DFT results

orthorhombic Sn$_{4}$RhSr (Cmcm) was studied in r2SCAN+rVV10, where its net magnetization equals 0.00 μB/atom.
Within r2SCAN meta-GGA, Sc3Sb2Te (P-3m1) is found to have a shear modulus of elasticity of 42 GPa and a tensile modulus of 104 GPa.